{"compound": "monoclinic Al5CuNi4", "space_group": "C2/m", "method": "DFT (PBE)", "electronic DOS in a window of about ±0.4 eV centered on the Fermi energy [states/eV per atom]": 0.392, "mixing energy relative to AlCu and AlNi in the C2/m structure [meV per atom]": -25.33}
{"compound": "Ta2Nb2TiC5", "space_group": "Cm", "method": "DFT (PBE)", "electronic DOS in a window of about ±0.4 eV centered on the Fermi energy [states/eV per atom]": 0.323}
{"compound": "trigonal TaWS3Te", "space_group": "P3m1", "method": "PBE+D3(BJ)", "electronic DOS in a window of about ±0.4 eV centered on the Fermi energy [states/eV per atom]": 0.396}
{"compound": "tetragonal W4Re3", "space_group": "I4mm", "system": "Ta-for-W substitution (Ta_W) (site 2 of 4), doped with 5% tantalum", "method": "DFT (LDA)", "electronic DOS in a window of about ±0.4 eV centered on the Fermi energy [states/eV per atom]": 0.732}